{"compound": "Zn₅Cu₄Rh(110) surface", "space_group": "#123", "system": "thickness t = 4.2 Å", "method": "r²SCAN+SOC", "WF [eV]": 4.61}